DFT results

| formula | symmetry | method | result |
|---|---|---|---|
| CdBeBr4 | P-42c | r2SCAN+rVV10 | in-plane electron effective mass m*_ab 0.34 mₑ; effective mass of electrons along the crystallographic c axis 0.32 mₑ |
| Li2MgGeS4 | Pmn21 | r²SCAN | m_e*[100] 0.47 mₑ; effective mass of electrons along the crystallographic c axis 1.1 mₑ; effective mass of electrons along the crystallographic b axis 2.0 mₑ |
| AlCrF₆ | P3̄1c, no. 163 | r2SCAN+U | in-plane electron effective mass m*_ab 39 mₑ |
| Sr₃Ge₂P₄ | P2₁/c, no. 14 | r2SCAN+rVV10 | m_e* at 5° from a 0.42 mₑ; conduction-band effective mass at 5° from the normal to the (001) plane 0.65 mₑ; effective mass of electrons along the crystallographic b axis 3.2 mₑ |
| CeMoO4Cl | P21/c | r2SCAN+U | effective mass of electrons along the crystallographic c axis 1.8 mₑ; effective mass of electrons along the crystallographic b axis 5.8 mₑ |
| Li3Y3HfS8 | R-3m | r²SCAN | in-plane electron effective mass m*_ab 0.48 mₑ; effective mass of electrons along the crystallographic c axis 1.2 mₑ |
| CsSbCl₄ | C2/m, no. 12 | r2SCAN+rVV10 | effective mass of electrons along the crystallographic b axis 0.78 mₑ; conduction-band effective mass at 21° from the normal to the (001) plane 2.3 mₑ; electron effective mass along a direction 6° from [101̄] 11 mₑ |
| Na₂Hg₂PoO₆ | C2/m, no. 12 | r²SCAN | electron effective mass along a direction 5° from [101̄] 0.62 mₑ; effective mass of electrons along the crystallographic b axis 0.91 mₑ; electron effective mass along a direction 4° from [101] 1.3 mₑ |